{"formula": "Ti₆Co₂NiPd₃", "sg": "Cmmm, No. 65", "xc": "DFT-r2SCAN", "computed band gap [eV]": 0.00}